Simulation summary

Calculations on Au2GeSiY2 in Cm, no. 8 with PET-OMAD-S (machine-learned potential) yield a transverse speed of sound in a polycrystal of 2.256 km/s and an elastic Debye temperature of 276.2 K.